Simulation summary

According to rev-vdW-DF2, Cs2KGaAs2 (Ibam) has a theoretical band gap of 0.60 eV.

At the r²SCAN level, trigonal Rb2PaF6 (P-31m, no. 162) shows a theoretical band gap of 1.60 eV.

According to GGA-PBE, hexagonal NbIr3B2 (P6/mmm, no. 191) has a theoretical band gap of 0.00 eV.

At the HSE level, monoclinic KNaAu2S4 (C2/m, no. 12) shows a theoretical band gap of 1.40 eV.

According to HSE, YAgO2 (R-3m) has a theoretical band gap of 3.82 eV.

According to HSE, tetragonal lithium cyanamide (I4/mmm, no. 139) has a theoretical band gap of 4.89 eV.

According to HSE, monoclinic metatelluric acid (P21/c, no. 14) has a theoretical band gap of 3.91 eV.

At the HSE level, cubic zinc sulfide (I-43d, no. 220) shows a theoretical band gap of 2.98 eV. As measured, ZnS (phase not stated) has a band gap of 3.6 eV (300 K).

According to DD-r²SCANH with spin-orbit coupling, orthorhombic indium(I) chloride (Pnma, no. 62) has a theoretical band gap of 2.08 eV.

According to HSE, rhombohedral Cs2Ta3I6Cl3 (R-3, no. 148) has a theoretical band gap of 1.91 eV.

According to HSE, Sr2(PO4)F (I-42d) has a theoretical band gap of 6.77 eV.

According to HSE, cubic LiYPdSn (F-43m, no. 216) has a theoretical band gap of 0.47 eV.